[BLYP] Cu3As (tricopper arsenide) (space group Pm-3m): computed electronic band gap = 1.59 eV
[SevenNet-l3i5 (machine-learned potential)] TiCo2Pt (space group P4/mmm), under biaxial strain of -0.75% in the (001) plane: lowest optical phonon frequency at Γ (imaginary shown as negative) = -28.65 cm⁻¹